[Boltzmann equation in r²SCAN] tetragonal Be2SiO4 (I-42d), temperature: 300, grain: 20: mean κ_lat at room temperature obtained by solving the phonon Boltzmann equation with r2SCAN force constants = 85.17 W/m·K, lattice thermal conductivity along the least conductive direction at room temperature (BTE, r2SCAN) = 84.28 W/m·K, r2SCAN Boltzmann-transport lattice thermal conductivity anisotropy (highest/lowest direction) at room temperature = 1.02, average frequency-normalised phonon linewidth at room temperature (Boltzmann transport, r2SCAN) = 0.31 %, coherence fraction κC/(κP + κC) at room temperature from r2SCAN BTE calculations = 0.73 %, direction-averaged κL (r2SCAN, 300 K, 20 nm grains) = 18.1 W/m·K
[r²SCAN] Ta3Al3C (Fd-3m): atomic volume = 14.4 Å³ per atom